Task: estimate the r²SCAN result for Ti4GaSbN2 (P-6m2).
Answer: calculated E_gap with SO coupling 0.00 eV

Q: What does r²SCAN give for ZrTiSb2 (P21)?
A: The calculated E_gap with SO coupling is 0.00 eV.

Task: estimate the r²SCAN result for Mg3AgAu (C2/m).
Answer: calculated E_gap with SO coupling 0.00 eV

Q: What does r²SCAN give for Sr3Rh4Sn4 (I-43m)?
A: The calculated E_gap with SO coupling is 0.00 eV.

Task: estimate the r2SCAN+rVV10 result for Y4GeTe3 (I4/mmm).
Answer: calculated E_gap with SO coupling 0.00 eV

Q: What does r2SCAN+rVV10 give for Ni5SbTe2 (I4/mmm)?
A: The calculated E_gap with SO coupling is 0.00 eV.

Q: What does HSE give for MgPd4Te (Amm2)?
A: The calculated E_gap with SO coupling is 0.00 eV.

Q: What does HSE give for Zr3CTe3 (P21/m)?
A: The calculated E_gap with SO coupling is 0.00 eV.

Task: estimate the HSE result for LaPdScTe3 (P21/m).
Answer: calculated E_gap with SO coupling 0.00 eV

Task: estimate the HSE result for K4Rh3IrS8 (R-3m).
Answer: calculated E_gap with SO coupling 2.02 eV

Q: What does r²SCAN give for Rh3AuAl4 (P4/mmm)?
A: The calculated E_gap with SO coupling is 0.00 eV.

Q: What does r²SCAN give for HfTiPd2 (P4/mmm)?
A: The calculated E_gap with SO coupling is 0.00 eV.

Task: estimate the HSE result for Sn2TaNbSe4 (P-6m2).
Answer: calculated E_gap with SO coupling 0.00 eV

Q: What does HSE give for Cu3Te2S (Cmcm)?
A: The calculated E_gap with SO coupling is 0.00 eV.

Q: What does r²SCAN give for La5Ir3In2 (I213)?
A: The calculated E_gap with SO coupling is 0.00 eV.

Task: estimate the r²SCAN result for V2Pd6Au (Fmmm).
Answer: calculated E_gap with SO coupling 0.00 eV

Task: estimate the HSE result for Hg2SeS (P-4m2).
Answer: calculated E_gap with SO coupling 0.00 eV

Q: What does r2SCAN+rVV10 give for KNp2I6 (P-31m)?
A: The calculated E_gap with SO coupling is 0.00 eV.

Task: estimate the HSE result for LuSc3(BO3)4 (P-1).
Answer: calculated E_gap with SO coupling 6.25 eV

Task: estimate the r²SCAN result for In4Ga3Sn2 (C2/c).
Answer: calculated E_gap with SO coupling 0.00 eV

Q: What does r²SCAN give for TiV2Sn (P42/mmc)?
A: The calculated E_gap with SO coupling is 0.00 eV.

Q: What does HSE give for Ba4CaZr5O15 (Cmmm)?
A: The calculated E_gap with SO coupling is 4.67 eV.

Task: estimate the HSE result for Tl4Y3BiS8 (R-3m).
Answer: calculated E_gap with SO coupling 0.86 eV

Q: What does r2SCAN+rVV10 give for As4Te3 (R-3m)?
A: The calculated E_gap with SO coupling is 0.00 eV.

Task: estimate the r²SCAN result for RhPtIn (P63/mmc).
Answer: calculated E_gap with SO coupling 0.00 eV

Q: What does r²SCAN give for BaAsTeO6 (P312)?
A: The calculated E_gap with SO coupling is 0.00 eV.

Task: estimate the HSE result for HfTi2Ni4As4 (Pm).
Answer: calculated E_gap with SO coupling 0.00 eV

Task: estimate the r²SCAN result for MgTiSn4 (I4/mcm).
Answer: calculated E_gap with SO coupling 0.00 eV

Task: estimate the HSE result for BaAuSn2As (Cmcm).
Answer: calculated E_gap with SO coupling 0.00 eV

Task: estimate the r²SCAN result for Ba2ScZn3Sn4 (P-4m2).
Answer: calculated E_gap with SO coupling 0.00 eV

Q: What does r2SCAN+rVV10 give for Pd4BiSb12 (Im-3)?
A: The calculated E_gap with SO coupling is 0.00 eV.

Q: What does r²SCAN give for Mg5PtAu6 (Immm)?
A: The calculated E_gap with SO coupling is 0.00 eV.